DFT results

Cl adatom on the Al-terminated (100) surface of RuAl
functional: RPBE//rev-vdW-DF2
remark: the same calculation in rev-vdW-DF2 missed its lab check on binding energies
G_ads (harmonic), 10 Pa, 200 °C: -2.96 eV
G_ads (harmonic), 10 Pa, 300 °C: -2.76 eV
G_ads (harmonic), 10 Pa, 400 °C: -2.57 eV

SiCl2 on the Ni/Si-terminated NiSi(010) surface (b < a < c setting)
functional: optB88-vdW//rev-vdW-DF2
remark: the same calculation in rev-vdW-DF2 missed its lab check on binding energies
G_ads (harmonic), 10 Pa, 200 °C: -1.27 eV
G_ads (harmonic), 10 Pa, 300 °C: -1.00 eV
G_ads (harmonic), 10 Pa, 400 °C: -0.74 eV